Computed values

| crystal | space group | case | method | remark | result |
|---|---|---|---|---|---|
| Cs2CoNbS4 | P-1 | - | r²SCAN+rVV10 | - | Co–S nearest-neighbor distance 2.25 Å; Nb–S nearest-neighbor distance 2.29 Å; Cs–S nearest-neighbor distance 3.52 Å |
| La2FeIrSi4 | Amm2, orthorhombic | - | r2SCAN | - | largest on-site spin moment (sphere-integrated) 1.65 Bohr magnetons |
| Y3Ru2Ga9 | Immm | 99Ru Mössbauer spectrum | r2SCAN | - | Ru isomer shift relative to Ru metal -0.57 mm/s; Mössbauer quadrupole coupling of ruthenium -0.17 mm/s; electric field gradient (EFG) Vzz at ruthenium nuclei -2.18 ×10²¹ V/m²; EFG asymmetry (Ru) 0.13 |
| Ir2ZnSi | P4/mmm | - | r2SCAN | - | average interband ε₂ between 800 and 2500 nm 21 |
| In2CrF5 | C2/m, monoclinic | - | r²SCAN+U+rVV10 | - | ΔE_hull 48 meV atom⁻¹; density 4.72 g/cc |
| CaAu4Al4 | P42/nmc, tetragonal | - | r2SCAN | - | volume-normalized absorption cross section of a small nanosphere in water (400–700 nm) 17 μm²/μm³; volume-normalized absorption cross section of a small nanosphere in water (700–1350 nm) 3.9 μm²/μm³ |
| FeNi2Pt | P4/mmm, tetragonal | - | r2SCAN | - | Drude plasma frequency 5.83 eV; rms Fermi velocity ⟨v_F²⟩^(1/2) 5.45 ×10⁵ m/s; product of resistivity and mean free path 10.3 ×10⁻¹⁶ Ω m²; plasma frequency along the direction where it is lowest 5.80 eV; plasma frequency along the direction where it is highest 5.85 eV; resistivity–mean free path product along the best axis 10.2 ×10⁻¹⁶ Ω m² |
| SrPd2In3 | Cmcm, orthorhombic | - | r2SCAN | - | L* 80; CIE a* 2; b* 2; chroma C* 3 |
| RbPbSb | P63mc | - | r²SCAN+rVV10 | - | electron density-of-states effective mass 0.54 mₑ; Nc at 300 K 9.9e+18 per cm³; gap to the next-higher conduction band 0.03 eV; mh* 0.36 mₑ; hole DOS effective mass 1.2 mₑ; valence band effective density of states Nv at 300 K 3.2e+19 per cm³ |
| Na2Cd2Se2S | C2/m, monoclinic | - | r²SCAN+rVV10 | - | valence-band separation Ev1 − Ev2 0.00 eV |
| C6H4N2S2 | P21/c, monoclinic | - | r²SCAN+rVV10 | - | mean net atomic charge of C from Bader analysis 0.25 e; mean net atomic charge of H from Bader analysis 0.13 e; mean net atomic charge of N from Bader analysis -1.28 e; mean net atomic charge of S from Bader analysis 0.26 e |
| Sr2Pd3AgAl4 | P-4m2, tetragonal | - | r2SCAN | metallic, and in good metals electrons carry most of the heat | Pugh ratio (K/G) 3.92; vl 4.35 km/s; shear-wave speed cs 1.90 km/s; vm 2.14 km/s; characteristic Debye temperature Θ 233 K; minimum lattice thermal conductivity 0.60 W m-1 K-1 |
| C12H8CuN6O7 | C2/c, monoclinic | - | r²SCAN+rVV10 shifted to the HSE06 gap | - | direct-transition absorption onset at α = 1 × 10⁴ cm⁻¹ 4.19 eV; theoretical onset–gap separation (E_onset − E_gap) 0.35 eV; direct-transition absorption onset at α = 10 × 10⁴ cm⁻¹ 4.22 eV; absorption coefficient at 589 nm from direct transitions 0.00 per μm; maximum theoretical PV efficiency for a 0.5-micrometer-thick absorber (direct absorption only) 0.0 % |
| YSc2Ir3 | P4/mmm, tetragonal | - | r2SCAN | - | avg. Bader vol. (Y) 13.4 Å³; avg. Bader vol. (Sc) 9.5 Å³; avg. Bader vol. (Ir) 24.5 Å³ |
| LaGa3Al | I4mm | - | r2SCAN | - | enthalpy of formation -0.52 eV per atom |
| ZrMoSi | Pnma, orthorhombic | - | r2SCAN | - | ε2 at 0.5 eV excluding the intraband (Drude) term 70; ε2 at 0.75 eV excluding the intraband (Drude) term 43; ε2 at 1 eV excluding the intraband (Drude) term 33; ε2 at 1.25 eV excluding the intraband (Drude) term 26; ε2 at 1.5 eV excluding the intraband (Drude) term 24; ε2 at 2 eV excluding the intraband (Drude) term 24 |